Computed values

1. hexagonal GeSb4Te7 (P-3m1), -1% biaxial strain in the (0001) plane: LDA strain energy 1.587 meV atom⁻¹, mean in-plane stress σ_∥ (positive = tensile) -0.847 GPa
2. InGaSSe (P-6m2), -3% uniaxial strain along [0001]: PBE+D3(BJ) strain energy 3.060 meV atom⁻¹, uniaxial stress σ (positive in tension) -1.300 GPa
3. HfTiO4 (I-4m2), -1% biaxial strain in the (001) plane: PET-OMat-S (machine-learned potential) strain energy 2.267 meV atom⁻¹, mean in-plane stress σ_∥ (positive = tensile) -2.817 GPa
4. zinc-blende boron phosphide (#216), (001) plane strained biaxially by +3%: PBE strain energy 22.80 meV atom⁻¹, mean in-plane stress σ_∥ (positive = tensile) 10.30 GPa
5. Co2 Ni2 Pt1 (#160), (0001) plane strained biaxially by +1.2%: PET-OMat-S (machine-learned potential) strain energy 4.666 meV atom⁻¹, mean in-plane stress σ_∥ (positive = tensile) 5.017 GPa
6. C1 N1 Zr2 (#12), -2.4% [010] uniaxial strain, lateral dimensions fixed: MACE-MPA-0 (machine-learned potential) strain energy 10.29 meV atom⁻¹, uniaxial stress σ (positive in tension) -10.89 GPa
7. bismuth monotelluride (#166), (0001) plane strained biaxially by +1%: MACE-MPA-0 (machine-learned potential) (remark: doubtful: it relaxed to a cell whose proportions differ from the given one's by over 8%) strain energy 0.185 meV atom⁻¹, mean in-plane stress σ_∥ (positive = tensile) 0.094 GPa
8. Mo2 S6 W1, freestanding sheet, +2.4% in-plane biaxial strain: Stillinger-Weber (force field) strain energy 13.38 meV atom⁻¹, mean normal membrane stress (tension positive) 2.984 N/m
9. Ga1 In1 O3 (#148), -1.6% [1-100] uniaxial strain: PET-OMat-S (machine-learned potential) strain energy 1.986 meV atom⁻¹, uniaxial stress σ (positive in tension) -3.372 GPa
10. 6H-SiC (P63mc), -1.2% biaxial strain in the (11-20) plane: GFN1-xTB (tight binding) strain energy 4.636 meV atom⁻¹, mean in-plane stress σ_∥ (positive = tensile) -5.566 GPa
11. cubic boron arsenide, (001) plane strained biaxially by -2.4%: PBEsol strain energy 16.77 meV atom⁻¹, mean in-plane stress σ_∥ (positive = tensile) -8.228 GPa
12. Zn2Ga3AlO8 (R-3m), +1.5% biaxial strain in the (0001) plane, other dimensions held: MACE-MPA-0 (machine-learned potential) strain energy 5.905 meV atom⁻¹, mean in-plane stress σ_∥ (positive = tensile) 5.785 GPa
13. CrTe2, sheet, +2% uniaxial strain in its plane, at right angles to a shortest lattice vector: PBEsol (remark: doubtful) strain energy 1.373 meV atom⁻¹
14. As2 Ga3 P1 (#8), -2% [010] uniaxial strain: PBE strain energy 3.333 meV atom⁻¹, uniaxial stress σ (positive in tension) -2.380 GPa
15. Al2 Nb1 Ru4 Ti1 (#123), (001) plane strained biaxially by -2%: PET-OMAD-S (machine-learned potential) strain energy 15.00 meV atom⁻¹, mean in-plane stress σ_∥ (positive = tensile) -8.818 GPa
16. TaVO5 (P21/m), -2% uniaxial strain along [100]: PET-OMat-S (machine-learned potential) strain energy 3.281 meV atom⁻¹, uniaxial stress σ (positive in tension) -5.164 GPa
17. Nb1 P2 Ta1 (#44), (001) plane strained biaxially by +3%: PBE strain energy 32.57 meV atom⁻¹, mean in-plane stress σ_∥ (positive = tensile) 10.59 GPa
18. Ba2 Hf1 O6 Ru1 (#123), (001) plane strained biaxially by +1.6%: r2SCAN (remark: not the ground state; doubtful) strain energy 5.763 meV atom⁻¹
19. Co1 Ni3 (#65), (001) plane strained biaxially by +1%: MEAM (force field) strain energy 2.529 meV atom⁻¹, mean in-plane stress σ_∥ (positive = tensile) 3.644 GPa
20. wurtzite zinc oxide, (0001) plane strained biaxially by -1.6%: SevenNet-l3i5+D3(BJ) (machine-learned potential) strain energy 4.028 meV atom⁻¹, mean in-plane stress σ_∥ (positive = tensile) -3.354 GPa
21. Si2GeO6 (C222), +2% biaxial strain in the (100) plane: SevenNet-0 (machine-learned potential) strain energy 6.174 meV atom⁻¹, mean in-plane stress σ_∥ (positive = tensile) 3.320 GPa
22. In4 O4 S1 Se1 (#187), (0001) plane strained biaxially by +1%: r2SCAN strain energy 1.935 meV atom⁻¹, mean in-plane stress σ_∥ (positive = tensile) 2.067 GPa
23. Ag1 As1 Cl1 In1 (#156), (0001) plane strained biaxially by +2%: PBEsol strain energy 5.355 meV atom⁻¹, mean in-plane stress σ_∥ (positive = tensile) 1.536 GPa
24. C5 Hf4 Zr1 (#166), ε_biax = +2% in the (0001) plane, all other strains zero: PBE (remark: doubtful) strain energy 17.62 meV atom⁻¹